wurtzite beryllium selenide / PET-OMAD-S (machine-learned potential) / cell volume per atom 16.9 Å³ per atom
MgSc2HfO6 in R3 / vdW-DF2 / cell volume per atom 12.3 Å³ per atom
rhombohedral CsLaTe2 in R3m, rhombohedral, +1.2% uniaxial deformation along [11-20] / MACE-MPA-0+D3(BJ) (machine-learned potential) / cell volume per atom 42.9 Å³ per atom
orthorhombic Ta2Mo in Cmcm, orthorhombic / rev-vdW-DF2 / cell volume per atom 17.1 Å³ per atom
InB3N4 in P-43m, at 6 GPa / DFT (PBEsol) / cell volume per atom 7.8 Å³ per atom
tetragonal Mo6Mn4CoPd in I4/mmm, tetragonal / DFT (r2SCAN) / cell volume per atom 13.5 Å³ per atom
tetragonal InAl4PSb4 in I-4, tetragonal / hybrid DFT (HSE06) / cell volume per atom 28.2 Å³ per atom
LiZrNO in Pmmn / AM05 / cell volume per atom 10.8 Å³ per atom
tetragonal V4Nb3 in I4/mmm, tetragonal / hybrid DFT (HSE06) / cell volume per atom 15.2 Å³ per atom
orthorhombic ScGaAl2N4 in Cmmm, orthorhombic, at a pressure of 8 GPa / DFT (PBEsol) / cell volume per atom 9.1 Å³ per atom
monoclinic Hg4STe3 in Cm, monoclinic / DFT (r2SCAN) (remark: doubtful: two programs disagree under PBEsol) / cell volume per atom 32.9 Å³ per atom
tetragonal Na2SrMgBi2 in P-4m2, tetragonal / MACE-MPA-0 (machine-learned potential) / cell volume per atom 34.4 Å³ per atom
TiCuAl in Imma / DFT (PBEsol) / cell volume per atom 14.2 Å³ per atom
orthorhombic Ca2PF in Pmmn, orthorhombic / r2SCANh / cell volume per atom 21.2 Å³ per atom
tetragonal Sr4BaO5 in I4/mmm, tetragonal / rigid-ion Morse (force field) / cell volume per atom 17.8 Å³ per atom
orthorhombic Ba2Sb2O7 in Imma, orthorhombic / DFT (PBEsol) / cell volume per atom 14.8 Å³ per atom
rhombohedral CdBe3Te4 in R3m, rhombohedral / DFT (r2SCAN) / cell volume per atom 25.5 Å³ per atom
tetragonal CsRbCa2Sb2 in P4mm, tetragonal / PET-OMat-S (machine-learned potential) / cell volume per atom 43.0 Å³ per atom
rhombohedral LaNiGe2 in R-3m, rhombohedral / DFT-LDA / cell volume per atom 18.5 Å³ per atom
orthorhombic VNb5 in Cmmm, orthorhombic, at a pressure of 7.5 GPa / DFT (PBEsol) / cell volume per atom 16.2 Å³ per atom
CaLi2Zn2 in I4/mmm / PET-OMat-S (machine-learned potential) / cell volume per atom 20.7 Å³ per atom
cubic In4AsP3 in Pm-3m, cubic, +1% uniaxial deformation along [110] / DFT (PBEsol) / cell volume per atom 21.0 Å³ per atom
ZnLa2N2 in I4/mmm / DFT (r2SCAN) / cell volume per atom 18.1 Å³ per atom
hexagonal SiGe in P-6m2, hexagonal, ε_biax = +0.5% in the (0001) plane / hybrid DFT (HSE06) / cell volume per atom 21.5 Å³ per atom
orthorhombic ZrSi2C3 in Imm2, orthorhombic, -3% uniaxial deformation along [010] / AM05 / cell volume per atom 11.9 Å³ per atom
monoclinic PbNbP2O8 in C2/m, monoclinic / DFT (r2SCAN) / cell volume per atom 13.9 Å³ per atom
tetragonal VPdPt2 in P4/mmm, tetragonal / SevenNet-0 (machine-learned potential) / cell volume per atom 15.0 Å³ per atom
hexagonal CrNiP in P-62m, hexagonal / HSEsol / cell volume per atom 11.7 Å³ per atom
tetragonal MgCd2HgTe4 in P-42m, tetragonal / DFT (PBEsol) / cell volume per atom 34.0 Å³ per atom
Na4AuIBrCl in P2/m / r2SCAN+D4 / cell volume per atom 26.7 Å³ per atom
rhombohedral Pb3Mg2S3Se2 in R3m, rhombohedral / PET-MAD-S 1.6 (machine-learned potential) / cell volume per atom 24.1 Å³ per atom
trigonal Cd2ZnSSe2 in P3m1, trigonal / Stillinger-Weber (force field) / cell volume per atom 25.0 Å³ per atom